Simulation summary

pyrochlore Lu2V2O7 (Fd-3m), bands: r2scan, kelvin: 600 | r2SCAN+DMFT on the frontier bands at 600 K | z component of the instantaneous local moment in frontier-band DMFT 1 μ_B
rutile vanadium dioxide, bands: r2scan, kelvin: 600 | r2SCAN+DMFT on the frontier bands at 600 K | z component of the instantaneous local moment in frontier-band DMFT 1.02 μ_B
CsVF5 (Pnma), bands: r2scan, kelvin: 600 | r2SCAN+DMFT on the frontier bands at 600 K | z component of the instantaneous local moment in frontier-band DMFT 1 μ_B
calcium molybdenum oxide (Ca2MoO4) (No. 61), bands: r2scan, kelvin: 600 | r2SCAN+DMFT on the frontier bands at 600 K | z component of the instantaneous local moment in frontier-band DMFT 1.97 μ_B
strontium calcium vanadium oxide (SrCaV2O6) (No. 26), bands: r2scan, kelvin: 600 | r2SCAN+DMFT on the frontier bands at 600 K | z component of the instantaneous local moment in frontier-band DMFT 1.01 μ_B
zinc vanadium oxide (ZnV2O4) (No. 88), bands: r2scan, kelvin: 600 | r2SCAN+DMFT on the frontier bands at 600 K | z component of the instantaneous local moment in frontier-band DMFT 1.99 μ_B
O7P2V (No. 4) | r2SCAN+DMFT on the frontier bands at 600 K | z component of the instantaneous local moment in frontier-band DMFT 1 μ_B
strontium tantalum vanadium oxide (Sr7Ta4V2O21) (No. 155), bands: r2scan, kelvin: 600 | r2SCAN+DMFT on the frontier bands at 600 K | z component of the instantaneous local moment in frontier-band DMFT 1.01 μ_B